Calculated properties

Q: What does r2SCAN give for lithium technetium chloride (Li2TcCl6) (#148)?
A: The magnetic moment per atom is 0.00 μB/atom.